DFT results

crystal & case & method & result \\
\hline
gaseous SiMe3(OPh) & name: trimethyl(phenoxy)silane & ωB97M-V//ωB97X-D3(BJ) & C 2p share of the orbital emptied by vertical ionization 83 %; O 2p share of the orbital emptied by vertical ionization 14 %; root-mean-square radius of the orbital emptied by vertical ionization 1.9 Å \\
gaseous Ti(iPr)Cl3 & name: trichloro(isopropyl)titanium & ωB97M-V//ωB97X-D3(BJ) & C 2p share of the orbital emptied by vertical ionization 50 %; Ti 3d share of the orbital emptied by vertical ionization 26 %; H 1s share of the orbital emptied by vertical ionization 15 %; root-mean-square radius of the orbital emptied by vertical ionization 1.7 Å \\
gaseous BiPh3 & name: triphenylbismuth & ωB97M-V//ωB97X-D3(BJ) & C 2p share of the orbital emptied by vertical ionization 42 %; Bi 6p share of the orbital emptied by vertical ionization 42 %; Bi 6s share of the orbital emptied by vertical ionization 10 %; root-mean-square radius of the orbital emptied by vertical ionization 2.5 Å \\
gaseous PhPO3H2 & name: phenylphosphonic acid & ωB97M-V//ωB97X-D3(BJ) & C 2p share of the orbital emptied by vertical ionization 98 %; root-mean-square radius of the orbital emptied by vertical ionization 1.8 Å \\
gaseous Cu(CO)3 & name: tricarbonylcopper & ωB97M-V//ωB97X-D3(BJ) & C 2p share of the orbital emptied by vertical ionization 62 %; O 2p share of the orbital emptied by vertical ionization 24 %; share of the orbital emptied by vertical ionization that lies outside the free atoms' occupied shells 14 %; root-mean-square radius of the orbital emptied by vertical ionization 2.2 Å \\
gaseous AlMe2(O2CH) & name: (formato)dimethylaluminium & ωB97M-V//ωB97X-D3(BJ) & C 2p share of the orbital emptied by vertical ionization 78 %; Al 3p share of the orbital emptied by vertical ionization 9 %; H 1s share of the orbital emptied by vertical ionization 6 %; C 2s share of the orbital emptied by vertical ionization 4 %; root-mean-square radius of the orbital emptied by vertical ionization 1.9 Å \\
gaseous Ta(CH2Ph)Cl4 & name: (benzyl)tetrachlorotantalum & ωB97M-V//ωB97X-D3(BJ) & C 2p share of the orbital emptied by vertical ionization 73 %; Ta 5d share of the orbital emptied by vertical ionization 12 %; Cl 3p share of the orbital emptied by vertical ionization 11 %; root-mean-square radius of the orbital emptied by vertical ionization 2.3 Å \\
gaseous AuMe(C2H4) & name: (ethylene)(methyl)gold & ωB97M-V//ωB97X-D3(BJ) & C 2p share of the orbital emptied by vertical ionization 50 %; Au 6s share of the orbital emptied by vertical ionization 30 %; Au 5d share of the orbital emptied by vertical ionization 14 %; root-mean-square radius of the orbital emptied by vertical ionization 1.7 Å \\
gaseous TiCp(OMe)3 & name: (cyclopentadienyl)trimethoxotitanium & ωB97M-V//ωB97X-D3(BJ) & C 2p share of the orbital emptied by vertical ionization 57 %; O 2p share of the orbital emptied by vertical ionization 34 %; H 1s share of the orbital emptied by vertical ionization 4 %; root-mean-square radius of the orbital emptied by vertical ionization 2.2 Å \\
gaseous Ru(allyl)2(CO) & name: bis(allyl)(carbonyl)ruthenium & ωB97M-V//ωB97X-D3(BJ) & C 2p share of the orbital emptied by vertical ionization 77 %; Ru 4d share of the orbital emptied by vertical ionization 11 %; O 2p share of the orbital emptied by vertical ionization 7 %; root-mean-square radius of the orbital emptied by vertical ionization 2.2 Å \\
gaseous Hf(tBu)(OMe)3 & name: (tert-butyl)trimethoxohafnium & ωB97M-V//ωB97X-D3(BJ) & C 2p share of the orbital emptied by vertical ionization 56 %; H 1s share of the orbital emptied by vertical ionization 17 %; Hf 5d share of the orbital emptied by vertical ionization 13 %; Hf 6s share of the orbital emptied by vertical ionization 5 %; root-mean-square radius of the orbital emptied by vertical ionization 1.8 Å \\